DFT results

Within LDA, UFeS3 (Cmcm, No. 63) (+0.8% uniaxial deformation along [001]) is found to have a net magnetic moment μ of 0.40 μB per atom.
CrTiNbN3 (P3m1, No. 156) ((10-10) in-plane biaxial strain of +2.25%, no out-of-plane cell relaxation) was studied in GGA-PBEsol, where its net magnetic moment μ equals 0.40 μB per atom.